With DFT-r2SCAN, we obtain for Cd1 S1 Se1 in Pca2₁ a mass per unit volume of 5.37 g/cm^3, an E_compound − E_competing phases of 76 meV per atom and an E_coh of 2.64 eV atom⁻¹.